First-principles data

We ran DFT-HSE06 on rubidium chromium uranium oxide (Rb$_{2}$Cr$_{2}$UO$_{10}$) (P$\bar{1}$, triclinic) and found that its computed direct gap E$_{g}$^dir is 4.06 eV and its computed electronic band gap E$_{g}$ with SOC included is 3.75 eV. When strontium lanthanum niobium nitride (Sr$_{2}$LaNbN$_{4}$) (Pmn2$_{1}$, orthorhombic) is calculated with DFT-r2SCAN, the incompressibility is 83 GPa. When BaSrReN3 (P63/mmc) is calculated with r2SCAN shifted to the HSE06 gap, the refractive index perpendicular to the c axis at 589 nm is 2.33 and the refractive index n in the crystallographic c direction at λ = 589 nm is 2.25. We ran DFT-r2SCAN on intermetallic CuAl (P$\bar{6}$m2, hexagonal) and found that its reflectivity (450 nm) is 71 %, its reflectivity (550 nm) is 68 %, its reflectivity (633 nm) is 68 % and its reflectivity (650 nm) is 68 %. We ran DFT-HSE06 on RbPmSe2 (R-3m) (remark: 4f levels left out) and found that its computed direct gap E$_{g}$^dir is 3.30 eV. When calcium nickel platinum boride (Ca$_{3}$Ni$_{6}$PtB$_{2}$) (R$\bar{3}$m, rhombohedral) is calculated with DFT-r2SCAN, the elastic modulus c$_{11}$ is 208 GPa, the elastic modulus c$_{12}$ is 76.9 GPa, the elastic modulus c$_{13}$ is 75.4 GPa, the elastic modulus c$_{33}$ is 241 GPa, the elastic modulus c$_{44}$ is 53.2 GPa and the elastic modulus c$_{14}$ is 8.6 GPa. We ran DFT-r2SCAN on Ba2In6Sn (P-3m1) and found that its electron occupation of the 5p subshell per barium atom is 5.9, its centroid of the occupied Ba 5p PDOS (E$_{F}$ = 0) is -14.06 eV, its electron occupation of the 5s subshell per indium atom is 1.3, its centroid of the occupied In 5s PDOS (E$_{F}$ = 0) is -5.16 eV, its electron occupation of the 5p subshell per indium atom is 2.2 and its centroid of the occupied In 5p PDOS (E$_{F}$ = 0) is -2.74 eV. When Be$_{2}$AmSi$_{2}$O$_{7}$ (Pmn2$_{1}$, orthorhombic) is calculated with DFT-r2SCAN, the E$_{hull}$ is 12 meV/atom, the crystal binding energy relative to isolated atoms is 6.29 eV per atom, the theoretical density is 5.57 g cm⁻³ and the E$_{form}$ (SOC) is -3.007 eV per atom.